When Na3TaBr2F6 (P-1, No. 2) is calculated with r²SCAN+rVV10, the formation enthalpy is -2.89 eV atom⁻¹.

We ran DFT-PBE on Li2PbSn (Fm-3m, No. 225) and found that its formation enthalpy is -0.30 eV atom⁻¹.

We ran r²SCAN+rVV10 on sodium hexafluoroplumbate(IV) (P-31m, No. 162) and found that its formation enthalpy is -2.60 eV atom⁻¹.

We ran DFT (r2SCAN) on Cs5GdO4 (P2_1/m, No. 11) and found that its formation enthalpy is -1.78 eV atom⁻¹.

When CaRuSi (P4/nmm, No. 129) is calculated with DFT (r2SCAN), the formation enthalpy is -0.72 eV atom⁻¹.

When La9Ru4In5 (I4/mmm, No. 139) is calculated with DFT (r2SCAN), the formation enthalpy is -0.53 eV atom⁻¹.

We ran DFT (r2SCAN) on Ba3La4O9 (P-3m1, No. 164) and found that its formation enthalpy is -3.35 eV atom⁻¹.

When Ag2S (α) is measured, the formation enthalpy is -32.6 kJ/mol (298.15 K). When disilver sulfide (P2_12_12_1, No. 19) is calculated with r²SCAN+rVV10, the formation enthalpy is -0.11 eV atom⁻¹.